Calculated properties

Calculations on Ta2SrSnO6 (P4/mmm) with PBEsol yield a DOS near EF (about ±0.2 eV) of 0.387 states/eV per atom.
With GLLB-SC, we obtain for Zn2STe (R3m) (+0.8% biaxial strain in the (0001) plane) an average electron effective mass of 0.16 m_0.
Calculations on Zr3N2O3 (Cmc2_1) (+0.75% biaxial strain in the (001) plane) with MACE-MPA-0 (machine-learned potential) yield an average volume per atom of 15 Å3/atom.
With PBEsol, we obtain for GeSi5 (C2/m) (+2.4% biaxial strain in the (100) plane) a strain energy Es of 12.27 meV per atom and an avg. in-plane stress (+ = tension) of 3.882 GPa.
Calculations on LiGaS2 (P3m1) with PBEsol yield a hole conductivity effective mass (directional harmonic mean) of 0.852 m_0, a G_Hill of 17.69 GPa, a VRH Young's modulus of 46.66 GPa, a stiffness matrix element C11 of 83.77 GPa, a stiffness matrix element C12 of 39.67 GPa and a stiffness matrix element C13 of 21.85 GPa.
Calculations on NbTaP2O10 (Pm) with r²SCAN yield a ρ_calc of 4.772 g/cm^3, a ⟨dNN⟩ of 1.649 Å, a cell length a of 4.281 Å, a unit-cell parameter b of 3.660 Å, a cell parameter along the c axis of 11.01 Å and a conventional unit-cell parameter β of 90.08 deg.
Calculations on WTeMoO9 (P2/m) with PBEsol yield an average volume per atom of 15 Å3/atom.
With PBEsol, we obtain for γ-AlTi (-2.4% biaxial strain in the (100) plane) a calculated bandgap energy of 0.0 eV. As measured, unstrained AlTi (phase not stated) has a band gap of 0 eV (metallic, no gap).
With PBEsol, we obtain for CrMoC2S2 (P2/m) a ρ_calc of 5.058 g/cm^3, a ⟨dNN⟩ of 2.032 Å, a cell length a of 4.700 Å, a unit-cell parameter b of 2.992 Å, a cell parameter along the c axis of 5.641 Å and a conventional unit-cell parameter β of 102.3 deg.
Calculations on rock-salt YAs (Fm-3m) (-2.25% uniaxial strain along [001]) with PBEsol yield a lowest zone-center optical phonon frequency (negative if imaginary) of 185.9 cm^-1.
Calculations on MnFeCo2Ni4 (C2/m) with PET-OMat-S (machine-learned potential) yield a lowest zone-center optical phonon frequency (negative if imaginary) of 116.0 cm^-1.
With r²SCAN, we obtain for AlAuO2 (R-3m) (started as R-3m) a calculated minimum vertical band gap of 2.234 eV.
With TPSS, we obtain for Au7InO4 (C2/m) (+3% biaxial strain in the (100) plane, other dimensions held) a strain energy Es of 13.14 meV per atom and an avg. in-plane stress (+ = tension) of 3.650 GPa.
Calculations on SiO2 (Fd-3m) with PBEsol+U yield a calculated bandgap energy of 5.5 eV. When SiO2 (amorphous) is measured, the band gap is 8.9 eV (approximate).
Calculations on Sn6Ge3Si (R3m) (+0.8% biaxial strain in the (0001) plane) with PBE yield a cell length a of 4.469 Å, a cell parameter along the c axis of 54.51 Å, a ρ_calc of 5.064 g/cm^3, a ⟨dNN⟩ of 2.691 Å, a shortest bond length from Sn to its first coordination sphere of 2.624 Å and a d_max from Sn to its first coordination shell of 2.874 Å.
With PBEsol, we obtain for Ta2O5 (I4/mmm) (remark: doubtful: it includes the strain energy of another functional's geometry) an enthalpy of formation of -2.7 eV per atom. When Ta2O5 (β, orthorhombic) is measured, the formation enthalpy is -2045.3 kJ/mol.